With optB88-vdW, we obtain for a substitutional antimony impurity at the tantalum site (site 2 of 2) in CrTa3Se8 [P-6m2, #187] (1 in every 9 substituted) (remark: not the ground state) a density of states within about 0.4 eV of the Fermi level of 0.609 states/eV per atom, a spin polarisation near the Fermi level of 15.94 % and a largest spin moment on one atom of 2.496 μB.
Calculations on Ga4InCu3Y2 [C222, #21] with DFT (r2SCAN) yield a density of states within about 0.4 eV of the Fermi level of 0.337 states/eV per atom.
Calculations on Ni12ZnSb3 [P4/mmm] with AM05 yield a density of states within about 0.4 eV of the Fermi level of 0.792 states/eV per atom.
With DFT (r2SCAN), we obtain for neutral antisite copper on the yttrium sublattice in CuPt2Y [P4/mmm, #123] (simulation box of 32 atoms) a density of states within about 0.4 eV of the Fermi level of 0.213 states/eV per atom.
With DFT-PBEsol, we obtain for neutral antisite scandium on the cobalt sublattice in C15 Co2Sc (simulation box of 24 atoms) a density of states within about 0.4 eV of the Fermi level of 1.152 states/eV per atom, a spin polarisation near the Fermi level of -29.53 %, a net spin moment of the cell of 9.075 μB and a largest spin moment on one atom of 0.898 μB.
With DFT-PBEsol, we obtain for a neutral silver vacancy defect (next to 9 Ag and 5 Ti) in Ag4Ti3 [I4/mmm, #139] (simulation box of 35 atoms) a density of states within about 0.4 eV of the Fermi level of 0.685 states/eV per atom, a spin polarisation near the Fermi level of 6.42 %, a net spin moment of the cell of 3.167 μB and a largest spin moment on one atom of 0.595 μB.
Calculations on a substitutional aluminum impurity at the germanium site (next to 4 Ni, 4 Pt and 1 Rh) in Ni2PtRhGe2 [P4mm, #99] (25% Al substitution) with DFT-PBEsol yield a density of states within about 0.4 eV of the Fermi level of 0.597 states/eV per atom.
Calculations on Au substituting for Rh in C15 LaRh2 [Fd-3m] (1 in 16) with r²SCAN+rVV10 (remark: doubtful: the average over energy may be far from the value at the Fermi level itself, and can even change the other way) yield a density of states within about 0.4 eV of the Fermi level of 0.552 states/eV per atom.